formula & symmetry & case & method & remark & result & experimental value \\
\hline
Cu4La2MgSi3 & C222 & Zn-for-Si substitution (5-fold site), on 1 of 9 sublattice sites & DFT (r2SCAN) & - & a-axis length 5.949 angstrom; cell parameter along the b axis 5.953 angstrom; c 10.11 angstrom; mean dopant-site bond length (CN = 5) 2.547 angstrom; relative change in volume per atom 0.522 % & - \\
A15 Nb3Si & Pm-3n & Mg substituting for Si, 1 in 8 & DFT (r2SCAN) & - & a-axis length 5.122 angstrom; mean dopant-site bond length (CN = 12) 2.946 angstrom; relative change in volume per atom 1.395 % & - \\
SrZnO2 (strontium zincate) & P3_121 & F-for-O substitution, on 1 of 18 sublattice sites & DFT (r2SCAN) & - & a-axis length 5.696 angstrom; c 6.597 angstrom; mean dopant-site bond length (CN = 2) 2.213 angstrom; relative change in volume per atom 1.559 % & - \\
AlScN2 & P3m1 & - & DFT (r2SCAN) & - & a-axis length 3.305 angstrom; c 10.47 angstrom & - \\
GaNiMgSr & R3m & - & DFT (r2SCAN) & - & a-axis length 4.278 angstrom; c 17.62 angstrom & - \\
GeSi2C2Sn & Pmm2 & N-for-C substitution (next to 4 Si), on 1 of 8 sublattice sites & DFT (r2SCAN) & - & a-axis length 3.122 angstrom; cell parameter along the b axis 11.81 angstrom; c 4.802 angstrom; mean dopant-site bond length (CN = 4) 1.966 angstrom; relative change in volume per atom -0.222 % & - \\
Hf3Y5N8 & R-3m & - & DFT (r2SCAN) & - & a-axis length 6.668 angstrom; c 16.48 angstrom & - \\
In3Pd2 & P-3m1 & - & DFT (r2SCAN) & doubtful: the k-mesh, or the interpolation on it, may be too coarse & a-axis length 4.565 angstrom; c 5.532 angstrom & a = 4.53, c = 5.5 Å (D5_13 type) \\
Ga2Pd2SrBa & P-3m1 & - & DFT (r2SCAN) & - & a-axis length 4.396 angstrom; c 9.234 angstrom & - \\
Zn2Hg3Se5 & Cm & - & DFT (r2SCAN) & - & a-axis length 14.00 angstrom; cell parameter along the b axis 4.201 angstrom; c 10.35 angstrom & - \\
RhPt3Zn4 & P4/mmm & Pd substituting for Pt (site 2 of 3), 16.7% Pd & DFT (r2SCAN) & - & a-axis length 4.280 angstrom; c 6.037 angstrom; mean dopant-site bond length (CN = 8) 2.602 angstrom; relative change in volume per atom -0.211 % & - \\
purple plague (gold dialuminide) & Fm-3m & Fe-for-Al substitution, on 1 of 16 sublattice sites & DFT (r2SCAN) & - & a-axis length 6.007 angstrom; mean dopant-site bond length (CN = 4) 2.608 angstrom; relative change in volume per atom -0.222 % & - \\
ZrB2 (zirconium boride) & P-3m1 & Pd-for-Zr substitution, on 1 of 18 sublattice sites & DFT (r2SCAN) & - & a-axis length 3.163 angstrom; c 3.553 angstrom; mean dopant-site bond length (CN = 12) 2.568 angstrom; relative change in volume per atom -0.238 % & - \\
InPtZr & F-43m & Ni-for-Pt substitution, on 1 of 8 sublattice sites & DFT (r2SCAN) & - & a-axis length 6.379 angstrom; mean dopant-site bond length (CN = 8) 2.659 angstrom; relative change in volume per atom -1.439 % & - \\
Hf3Ta4NbC8 & P2/m & Si substituting for C (next to 3 Hf, 1 Nb and 2 Ta), 1 in 16 & DFT (r2SCAN) & - & a-axis length 6.484 angstrom; cell parameter along the b axis 3.231 angstrom; c 9.127 angstrom; mean dopant-site bond length (CN = 6) 2.417 angstrom; relative change in volume per atom 3.157 % & - \\
BiInO3 (bismuth indate) & R3c & - & hybrid DFT (HSE06) & - & a-axis length 5.862 angstrom; c 14.76 angstrom; crystallographic density Dx 8.432 g cm⁻³; mean nearest-neighbour (NN) spacing 2.134 angstrom; closest atom–atom distance 2.115 angstrom & - \\